Calculated properties

Hf₄CN (No. 65) by r²SCAN-L → density of states within about 0.2 eV of the Fermi energy 0.433 states/eV per atom